| compound | system | theory | remark | binding energy (positive if bound) relative to a free F atom (charge +1 before and after) [eV] | binding energy (positive if bound) relative to a free F atom (Fermi level at the CBM of amorphous InGaZnO4) [eV] |
|---|---|---|---|---|---|
| oxygen vacancy with incorporated fluorine near the interface between amorphous SiO$_{2}$ and the amorphous InGaZnO$_{4}$ beneath it | 2.2 angstroms inside the InGaZnO$_{4}$ (amorphous) from interface 2 | HISS | one site in one model; not checked against measurements | 5.67 | 4.84 |